Simulation summary

Calculations on the loss of one H atom from adsorbed Ti(NH2)I to the N/Ti-terminated TiN(100) surface, leaving Ti(NH)I* and H* with RPBE//rev-vdW-DF2 (remark: this method puts whole depositions too far uphill) yield a reaction energy at infinite separation of the adsorbed species of 0.56 eV.